{"compound": "gaseous GeH3(SiH3)⁻", "system": "doublet, anion of: (silyl)germane", "method": "ωB97X-D3(BJ)", "remark": "the ion is at best metastable", "largest ∠H–Ge–Si [degrees]": 140}